First-principles data

CsBiMoSe5 (space group P1) was studied in DFT (r2SCAN), where its net magnetization equals 0.0 μB/atom.